Calculated properties

PBEsol run on hafnium chromium nitride (HfCrN2) (space group P4/mmm, tetragonal) finished: calculated density = 10.46 g/cm^3, average nearest-neighbor distance ⟨dNN⟩ = 2.160 Å, lattice parameter a = 3.083 Å, lattice parameter c = 4.320 Å, average nearest-neighbor distance at the 6-coordinate Hf site = 2.173 Å
r2SCAN run on ordered AlAs0.5Sb0.5 (space group P4/mmm, tetragonal) finished: calculated density = 4.945 g/cm^3, average nearest-neighbor distance ⟨dNN⟩ = 2.752 Å, lattice parameter a = 3.910 Å, lattice parameter c = 5.504 Å, average nearest-neighbor distance at the 6-coordinate As site = 2.761 Å
PBEsol run on ruthenium selenide (RuSe2) (space group P42/mnm, tetragonal) finished: calculated density = 7.236 g/cm^3, average nearest-neighbor distance ⟨dNN⟩ = 2.425 Å, lattice parameter a = 5.575 Å, lattice parameter c = 3.825 Å, average nearest-neighbor distance at the 3-coordinate Se site = 2.436 Å [experiment: RuSe2 (pyrite, Pa-3): density = 8.25 g/cm³]
PBEsol run on niobium tungsten titanium oxide (Nb2WTiO8) (space group Pmmm, orthorhombic) finished: calculated density = 6.720 g/cm^3, average nearest-neighbor distance ⟨dNN⟩ = 1.995 Å, lattice parameter a = 2.874 Å, lattice constant b = 6.797 Å, lattice parameter c = 6.899 Å, average nearest-neighbor distance at the 6-coordinate Ti site = 2.010 Å
r2SCAN run on nickel cobalt telluride (NiCo2Te4) (space group Fd-3m, cubic) finished: calculated density = 7.795 g/cm^3, average nearest-neighbor distance ⟨dNN⟩ = 2.471 Å, lattice parameter a = 10.54 Å, average nearest-neighbor distance at the 4-coordinate Te site = 2.520 Å
PBE+D3(BJ) run on ordered GaTe0.25Se0.5S0.25 (space group P3m1, trigonal) (remark: doubtful) finished: calculated density = 4.969 g/cm^3
PBE run on BAl3N2P2 (space group Pm, monoclinic) finished: calculated density = 2.836 g/cm^3, average nearest-neighbor distance ⟨dNN⟩ = 1.873 Å, lattice parameter a = 5.344 Å, lattice constant b = 3.377 Å, lattice parameter c = 5.903 Å, β (conventional cell) = 92.97 degrees
PBE run on MoAl12 (space group Im-3) finished: calculated density = 3.199 g/cm^3, average nearest-neighbor distance ⟨dNN⟩ = 2.732 Å, lattice parameter a = 7.581 Å, average nearest-neighbor distance at the 12-coordinate Mo site = 2.732 Å [experiment: density = 3.28 g/cm³ (pycnometric), a = 7.582 Å (cubic)]
PBEsol run on Co-Mn compound CoMn (space group P-3m1, trigonal) finished: calculated density = 9.280 g/cm^3, average nearest-neighbor distance ⟨dNN⟩ = 2.409 Å, lattice parameter a = 2.451 Å, lattice parameter c = 7.836 Å, average nearest-neighbor distance at the 12-coordinate Mn site = 2.430 Å
PBE run on Mo-Ru compound MoRu (space group P4/mmm, tetragonal) finished: calculated density = 11.04 g/cm^3, average nearest-neighbor distance ⟨dNN⟩ = 2.748 Å, lattice parameter a = 2.775 Å, lattice parameter c = 3.848 Å, average nearest-neighbor distance at the 14-coordinate Mo site = 2.913 Å
PBEsol run on wurtzite BeTe finished: calculated density = 5.136 g/cm^3, average nearest-neighbor distance ⟨dNN⟩ = 2.427 Å, lattice parameter a = 3.953 Å, lattice parameter c = 6.527 Å, average nearest-neighbor distance at the 4-coordinate Be site = 2.430 Å [experiment: BeTe (zincblende, F-43m): density = 5.09 g/cm³ (calculated density)]
LDA run on ordered SrI0.25Cl1.75 (space group Pm, monoclinic) finished: calculated density = 4.047 g/cm^3, average nearest-neighbor distance ⟨dNN⟩ = 2.923 Å, lattice parameter a = 7.630 Å, lattice constant b = 4.369 Å, lattice parameter c = 8.931 Å, β (conventional cell) = 90.98 degrees